DFT results

According to r2SCAN+rVV10, one NH3 molecule in borophosphosilicate glass (BPSG) with 3 B and 2 P atoms per 14 Si atoms (Si28B6P4O75 cell) (at one cell's bottleneck, in a ring of 8 Si, 3 B, 1 P and 12 O atoms, centred 2.08 Å from the nearest atom of the undisturbed glass, closest contact H to O 1.91 Å) (remark: not checked against measurements; the glass is a bond-switching model; a lower path may be missing; a structure isn't fully relaxed) has an ETS − E_min for diffusion (TS: highest point of the easiest path through the glass, min: lowest-energy site) of 1.52 eV.
At the r2SCAN+rVV10 level, the reaction O-H* + Ru(chd)(CO)3 → O-Ru(CO)3(chd·H)* (Ru(chd)(CO)3 = tricarbonyl(1,3-cyclohexadiene)ruthenium) at a full inhibitor layer of acetic acid (bound by AcOH + OH* → C2H3O2* + H2O; 0.7 per nm²) on SiOCH model surface of methylated a-SiO2 (2.8 Si-CH3/nm², 1.4 OH/nm²) (1.45 nm² cell) (remark: not checked against measurements; a higher saddle may lie on the way; an unconfirmed saddle; one patch of a glass that a learned potential made; the slab may have a lower form) shows an apparent barrier (transition state vs. separated reactants) of 2.26 eV, a reaction barrier from the adsorbed state of 2.84 eV and a shift of the transition-state energy by the inhibitor, inhibited less uninhibited surface, each at its best site of 1.64 eV.
At the RPBE on rescaled r2SCAN geometries level, a freestanding 1.41-nm-thick (110)-oriented thin film of cubic niobium [Im-3m] (6 atomic layers, 300 K, current along [001]) (remark: not checked against measurements) shows a width-normalised ballistic conductance for a chemical potential shift of -0.2 eV of 33.4 G₀/nm, a width-normalised ballistic conductance for a chemical potential shift of -0.1 eV of 31.5 G₀/nm, a width-normalised ballistic conductance for a chemical potential shift of +0.1 eV of 28.5 G₀/nm and a width-normalised ballistic conductance for a chemical potential shift of +0.2 eV of 26.2 G₀/nm.
According to LAK on r2SCAN geometries, an O atom (bonded to 1 Ga and 2 Zn at 1.84 to 1.92 Å) in InGaZnO4 in a low-density amorphous state at 5.24 g/cm³ (defect-free, quenched sample 4) (remark: such values missed their lab check; a learned potential made the glass) has a ¹⁷O quadrupole coupling constant (C_Q) of 4.96 MHz.
At the optB88-vdW//rev-vdW-DF2 level, H adlayer on the Ru(10-15) surface (1.35 nm² cell) shows a ΔEf per adsorbate at 0.7 nm^-2 vs. H2(g), mean of -0.56 eV, a ΔEf per adsorbate at 3.0 nm^-2 vs. H2(g), mean of -0.60 eV, a ΔEf per adsorbate at 5.9 nm^-2 vs. H2(g), mean of -0.57 eV, a ΔEf per adsorbate at 8.9 nm^-2 vs. H2(g), mean of -0.52 eV, a ΔEf per adsorbate at 11.8 nm^-2 vs. H2(g), mean of -0.49 eV and a ΔEf per adsorbate at 14.8 nm^-2 vs. H2(g), mean of -0.47 eV.
According to RPBE on rescaled rev-vdW-DF2 geometries, substitutional Zn at the Nb site 0.7 Å below the Si-terminated NbSi2(10-12) surface (remark: the same calculation in rev-vdW-DF2 missed its lab check on pure metals) has a substitution energy of Zn for Nb relative to bulk Zn and bulk Nb of 1.65 eV and a seg. energy (ref. like site at depth 4.1 Å, negative favors this site) of -1.92 eV.
According to r2SCAN (VASP), arsenic on a phosphorus site at a coherent twin boundary (CTB) on (111) in cubic boron phosphide [F-43m] (a rotation twin, charge 0, relative to its site in the bulk) (remark: not checked against measurements) has a site energy ΔE in a hexagonal (h) stacking environment, 1.0 Å from the centre of the planar defect towards the cation-terminated face of -0.048 eV, a site energy E_site in cubic (ABC) stacking at a distance of 1.6 Å from the central plane of the fault in the anion-face direction of -0.002 eV, a site energy at 3.6 Å from the fault center toward the cation face (cubic stacking) of 0.003 eV, a site energy E_site in cubic (ABC) stacking at a distance of 4.3 Å from the central plane of the fault in the anion-face direction of 0.001 eV and a site energy E_site in cubic (ABC) stacking at a distance of 6.9 Å from the central plane of the fault in the anion-face direction of 0.000 eV.
According to ωB97M-V/SMD//B3LYP-D4 with 12 explicit outer waters plus a DLPNO-CCSD(T) correction found without them, the aqueous equilibrium [VO2(OH)2]⁻ + Cl⁻ + H⁺ ⇌ [VO2Cl(OH)]⁻ + H2O (remark: not checked against measurements, and ωB97M-V/SMD's mean absolute error on binding constants is 1.8 log units; a large T1 diagnostic) has a log_10 K (25 °C) of 3.8.